Simulation summary

Calculations on Pt3CrO8 (P63mc, no. 186) (at 300 K) with DFT (r2SCAN) yield a frequency below which heat is carried in 100 nm grains (50%) of 95 cm-1 and a frequency below which heat is carried in 100 nm grains (90%) of 204 cm-1.

Calculations on ZnSnAs2 (P-4m2, no. 115) (at 600 K) with r2SCAN+rVV10 yield a frequency below which heat is carried in 100 nm grains (50%) of 57 cm-1 and a frequency below which heat is carried in 100 nm grains (90%) of 119 cm-1.

With DFT (r2SCAN), we obtain for Sc4Se5S (C2/m, no. 12) (at 600 K) a frequency below which heat is carried in 100 nm grains (50%) of 58 cm-1 and a frequency below which heat is carried in 100 nm grains (90%) of 155 cm-1.

Calculations on Ba2PtHfO6 (Fm-3m, no. 225) (at 600 K) with DFT (r2SCAN) yield a frequency below which heat is carried in 100 nm grains (50%) of 89 cm-1 and a frequency below which heat is carried in 100 nm grains (90%) of 277 cm-1.

Calculations on SrHgO2 (R-3m, no. 166) (at 600 K) with DFT (r2SCAN) yield a frequency below which heat is carried in 100 nm grains (50%) of 50 cm-1 and a frequency below which heat is carried in 100 nm grains (90%) of 141 cm-1.

With r2SCAN+U+rVV10, we obtain for TiOCl (Pmmn) (at 600 K) a frequency below which heat is carried in 100 nm grains (50%) of 133 cm-1 and a frequency below which heat is carried in 100 nm grains (90%) of 562 cm-1.

With DFT (r2SCAN), we obtain for Ba2MgSi2O7 (P-421m, no. 113) (at 300 K) a frequency below which heat is carried in 100 nm grains (50%) of 61 cm-1 and a frequency below which heat is carried in 100 nm grains (90%) of 376 cm-1.

With DFT (r2SCAN), we obtain for BaMg2V2O8 (R-3, no. 148) (at 300 K) a frequency below which heat is carried in 100 nm grains (50%) of 120 cm-1 and a frequency below which heat is carried in 100 nm grains (90%) of 346 cm-1.

With DFT (r2SCAN), we obtain for Ba2Sr(BO3)2 (R-3m, no. 166) (at 300 K) a frequency below which heat is carried in 100 nm grains (50%) of 62 cm-1 and a frequency below which heat is carried in 100 nm grains (90%) of 202 cm-1.

With r2SCAN+rVV10, we obtain for Ba2GaSnP (P21/m, no. 11) (at 600 K) a frequency below which heat is carried in 100 nm grains (50%) of 44 cm-1 and a frequency below which heat is carried in 100 nm grains (90%) of 82 cm-1.

With r2SCAN+U, we obtain for ZnNi2IrO6 (R3, no. 146) (at 300 K) a frequency below which heat is carried in 100 nm grains (50%) of 77 cm-1 and a frequency below which heat is carried in 100 nm grains (90%) of 160 cm-1.

With DFT (r2SCAN), we obtain for NaScSi2O6 (C2/c, no. 15) (at 300 K) a frequency below which heat is carried in 100 nm grains (50%) of 136 cm-1 and a frequency below which heat is carried in 100 nm grains (90%) of 452 cm-1.

Calculations on Rb4La3YS8 (R-3m, no. 166) (at 300 K) with r2SCAN+rVV10 yield a frequency below which heat is carried in 100 nm grains (50%) of 51 cm-1 and a frequency below which heat is carried in 100 nm grains (90%) of 107 cm-1.

With DFT (r2SCAN), we obtain for Ba3MgRu2O9 (P-3m1, no. 164) (at 600 K) a frequency below which heat is carried in 100 nm grains (50%) of 77 cm-1 and a frequency below which heat is carried in 100 nm grains (90%) of 239 cm-1.

With DFT (r2SCAN), we obtain for BaGeTeO6 (P-31c) (at 300 K) a frequency below which heat is carried in 100 nm grains (50%) of 85 cm-1 and a frequency below which heat is carried in 100 nm grains (90%) of 297 cm-1.

With r2SCAN+rVV10, we obtain for SrAt2 (P-3m1) (at 300 K) a frequency below which heat is carried in 100 nm grains (50%) of 27 cm-1 and a frequency below which heat is carried in 100 nm grains (90%) of 111 cm-1.

With DFT (r2SCAN), we obtain for La3BeSbS7 (P63, no. 173) (at 300 K) a frequency below which heat is carried in 100 nm grains (50%) of 37 cm-1 and a frequency below which heat is carried in 100 nm grains (90%) of 110 cm-1.

Calculations on Tm3Au3Sb4 (I-43d, no. 220) (at 600 K) with DFT (r2SCAN) yield a frequency below which heat is carried in 100 nm grains (50%) of 27 cm-1 and a frequency below which heat is carried in 100 nm grains (90%) of 76 cm-1.

Calculations on BaMn(PO4)F2 (P21/c, no. 14) (at 300 K) with r2SCAN+U yield a frequency below which heat is carried in 100 nm grains (50%) of 66 cm-1 and a frequency below which heat is carried in 100 nm grains (90%) of 337 cm-1.

With r2SCAN+rVV10, we obtain for Ba2TeS (P63/mmc, no. 194) (at 300 K) a frequency below which heat is carried in 100 nm grains (50%) of 54 cm-1 and a frequency below which heat is carried in 100 nm grains (90%) of 94 cm-1.

Calculations on Gd2HfO5 (Cmcm, no. 63) (at 600 K) with DFT (r2SCAN) yield a frequency below which heat is carried in 100 nm grains (50%) of 71 cm-1 and a frequency below which heat is carried in 100 nm grains (90%) of 229 cm-1.

Calculations on ZnMn2SnO6 (R3, no. 146) (at 600 K) with r2SCAN+U yield a frequency below which heat is carried in 100 nm grains (50%) of 72 cm-1 and a frequency below which heat is carried in 100 nm grains (90%) of 191 cm-1.

Calculations on Mg3Si4O10(OH)2 (P-1, no. 2) (at 300 K) with r2SCAN+rVV10 yield a frequency below which heat is carried in 100 nm grains (50%) of 145 cm-1 and a frequency below which heat is carried in 100 nm grains (90%) of 290 cm-1.

With DFT (r2SCAN), we obtain for LiBaAgGeS4 (I-4, no. 82) (at 300 K) a frequency below which heat is carried in 100 nm grains (50%) of 40 cm-1 and a frequency below which heat is carried in 100 nm grains (90%) of 101 cm-1.

With DFT (r2SCAN), we obtain for Li4TaN3 (Ibca, no. 73) (at 600 K) a frequency below which heat is carried in 100 nm grains (50%) of 72 cm-1 and a frequency below which heat is carried in 100 nm grains (90%) of 405 cm-1.

With r2SCAN+rVV10, we obtain for In7S10 (R32, no. 155) (at 300 K) a frequency below which heat is carried in 100 nm grains (50%) of 25 cm-1 and a frequency below which heat is carried in 100 nm grains (90%) of 66 cm-1.

With r2SCAN+U, we obtain for MnNbO3 (P-1) (at 600 K) a frequency below which heat is carried in 100 nm grains (50%) of 84 cm-1 and a frequency below which heat is carried in 100 nm grains (90%) of 295 cm-1.

With DFT (r2SCAN), we obtain for BaAlSiH (P3m1, no. 156) (at 600 K) a frequency below which heat is carried in 100 nm grains (50%) of 71 cm-1 and a frequency below which heat is carried in 100 nm grains (90%) of 279 cm-1.

Calculations on InSe2O5F (C2221, no. 20) (at 300 K) with DFT (r2SCAN) yield a frequency below which heat is carried in 100 nm grains (50%) of 41 cm-1 and a frequency below which heat is carried in 100 nm grains (90%) of 114 cm-1.

With DFT (r2SCAN), we obtain for Cs4Mg3H10 (Cmce, no. 64) (at 300 K) a frequency below which heat is carried in 100 nm grains (50%) of 36 cm-1 and a frequency below which heat is carried in 100 nm grains (90%) of 74 cm-1.

With DFT (r2SCAN), we obtain for Ca3Al3SbSi2O14 (P321, no. 150) (at 300 K) a frequency below which heat is carried in 100 nm grains (50%) of 124 cm-1 and a frequency below which heat is carried in 100 nm grains (90%) of 506 cm-1.

With r2SCAN+rVV10, we obtain for Sr3AlP3 (Pnma, no. 62) (at 600 K) a frequency below which heat is carried in 100 nm grains (50%) of 58 cm-1 and a frequency below which heat is carried in 100 nm grains (90%) of 184 cm-1.